## InGa3Se4 (space group P6_3mc)
r2SCAN+rVV10 results
calculated minimum vertical gap between the valence and conduction bands: 1.15 eV

## InTiNbO6 (space group P-31c)
hybrid DFT (HSE06) results
calculated minimum vertical gap between the valence and conduction bands: 4.28 eV
calculated E_gap with SO coupling: 4.04 eV

## Pd(SO4)2 (space group C2/m)
hybrid DFT (HSE06) results
calculated minimum vertical gap between the valence and conduction bands: 3.13 eV
calculated E_gap with SO coupling: 2.82 eV

## Rb2Ag2F7 (space group P-1)
hybrid DFT (HSE06) results
calculated minimum vertical gap between the valence and conduction bands: 1.23 eV